Q: What does GFN1-xTB (tight binding) give for B2NP [Ima2, No. 46]?
A: The bulk modulus B is 241 GPa.

Task: estimate the DFT (LDA) result for Li2IrOsO6 [R-3, No. 148].
Answer: average DOS within approximately ±0.2 eV of the Fermi level 0.427 states/eV per atom

Q: What does DFT (r2SCAN) give for In5ScN6 [R3, No. 146]?
A: The harmonic mean of the directional hole effective masses is 0.379 m_e.

Q: What does DFT (LDA) give for HfTi2VO8 [P2, No. 3] (+1% uniaxial strain parallel to [010])?
A: The volume is 11.5 Å³ per atom.

Task: estimate the DFT-PBE result for NbWCrSi6 [I4mm, No. 107].
Answer: average DOS within approximately ±0.2 eV of the Fermi level 0.247 states/eV per atom

Task: estimate the MACE-MPA-0 (machine-learned potential) result for defect chalcopyrite cadmium indium telluride [I-4, No. 82].
Answer: elastic modulus C44 18.56 GPa, ν_VRH 0.282, longitudinal wave speed c_L in a polycrystal 2.773 km s⁻¹, S-wave velocity of the polycrystalline material 1.527 km s⁻¹ and θ_D from elastic constants 151.9 K

Q: What does PET-OMAD-S (machine-learned potential) give for CuPt-ordered InGaAs2 [R3m] (-1% biaxial strain in the (0001) plane)?
A: The volume is 25.1 Å³ per atom.

Task: estimate the DFT-PBE result for K3TaNb2O9 [Cm, No. 8] (ε_biax = +1% in the (100) plane).
Answer: calculated band-gap energy 2.09 eV